At the the Bethe-Salpeter equation (on r2SCAN's bands, from HSE06's gap) level, triclinic WKSbO6 (P-1, triclinic) (gap: HSE06) shows a photon energy of the first bright exciton (counted from HSE06's gap) of 3.90 eV.

At the the Bethe-Salpeter equation (on r2SCAN's bands, from HSE06's gap) level, wurtzite AlN (P63mc) (gap: HSE06) shows a photon energy of the first bright exciton (counted from HSE06's gap) of 5.38 eV.

According to the Bethe-Salpeter equation (on r2SCAN's bands, from HSE06's gap), KH4Cl5 (I41md) (gap: HSE06) has a photon energy of the first bright exciton (counted from HSE06's gap) of 5.14 eV.

According to the Bethe-Salpeter equation (on r2SCAN's bands, from HSE06's gap), double perovskite NbLuBa2O6 (gap: HSE06) has a photon energy of the first bright exciton (counted from HSE06's gap) of 4.01 eV.

At the the Bethe-Salpeter equation (on r2SCAN's bands, from HSE06's gap) level, monoclinic aluminium orthoborate (C2/c, monoclinic) (gap: HSE06) shows a photon energy of the first bright exciton (counted from HSE06's gap) of 8.17 eV.

At the the Bethe-Salpeter equation (on r2SCAN's bands, from HSE06's gap) level, monoclinic Y(CO3)(OH)·H2O (P21, monoclinic) (gap: HSE06) shows a photon energy of the first bright exciton (counted from HSE06's gap) of 5.97 eV.

At the the Bethe-Salpeter equation (on r2SCAN's bands, from HSE06's gap) level, orthorhombic ThBa2O4 (Pbam, orthorhombic) (gap: HSE06) shows a photon energy of the first bright exciton (counted from HSE06's gap) of 4.38 eV.

According to the Bethe-Salpeter equation (on r2SCAN's bands, from HSE06's gap), antifluorite potassium hexachloropalladate (gap: HSE06) has a photon energy of the first bright exciton (counted from HSE06's gap) of 1.93 eV.

At the the Bethe-Salpeter equation (on r2SCAN's bands, from HSE06's gap) level, monoclinic BiCsSe2 (C2/c, monoclinic) (gap: HSE06) shows a photon energy of the first bright exciton (counted from HSE06's gap) of 2.07 eV.

At the the Bethe-Salpeter equation (on r2SCAN's bands, from HSE06's gap) level, cubic lithium tetrafluoroberyllate (Fd-3m, cubic) (gap: HSE06) shows a photon energy of the first bright exciton (counted from HSE06's gap) of 9.50 eV.

At the the Bethe-Salpeter equation (on r2SCAN's bands, from HSE06's gap) level, monoclinic KSiF5·H2O (Cm, monoclinic) (gap: HSE06) shows a photon energy of the first bright exciton (counted from HSE06's gap) of 7.91 eV.

According to the Bethe-Salpeter equation (on r2SCAN's bands, from HSE06's gap), tetragonal caesium tetraiodoaluminate (I-4, tetragonal) (gap: HSE06) has a photon energy of the first bright exciton (counted from HSE06's gap) of 3.83 eV.

According to the Bethe-Salpeter equation (on r2SCAN's bands, from HSE06's gap), LiBaSF (P4/nmm) (gap: HSE06) has a photon energy of the first bright exciton (counted from HSE06's gap) of 4.21 eV.

According to the Bethe-Salpeter equation (on r2SCAN's bands, from HSE06's gap), PbSO4 (I-42m) (gap: HSE06) has a photon energy of the first bright exciton (counted from HSE06's gap) of 5.02 eV.